Within HSE, a near-interface O vacancy with 2 N substituted for 2 O beside it, for amorphous Al2O3 on amorphous SiO2 (1.2 Å into the amorphous Al2O3 from interface 1) (remark: one site in one model; includes a wider rearrangement of the stack; an unsure charge correction; this method missed its lab check) is found to have a (0/-1) charge transition level above the a-Al2O3 VBM of 3.80 eV and a (-1/-2) charge transition level above the a-Al2O3 VBM of 4.29 eV.